Calculated properties

a free-standing (010) film of 6 cation layers cut from polar orthorhombic (Pca21) HfO2 (polar axis c, with 2 × (O replaced by NH) on each face per 26 Å² cell) was studied in HSE06 on r²SCAN+rVV10 geometries (remark: not checked against measurements; the bare film is only metastable), where its reaction energy relative to the bare film per O replaced by NH, with NH3 consumed and H2O released (negative if favorable) equals 0.804 eV.
Within r²SCAN on r²SCAN+rVV10 geometries, a vacuum-separated ZrO2 (001) slab containing 6 cation planes and constructed from the non-centrosymmetric orthorhombic structure (space group Pca2_1) (P ∥ c, Cl⁻(ads) on the P+ face and H⁺(ads) on the P− face, 1 of each per 27 Å² cell) (remark: not checked against measurements; rough, as the bare film leaves this phase) is found to have a HCl uptake energy of the bare film, normalised to the number of charge pairs placed on its faces (negative if favourable) of -1.015 eV.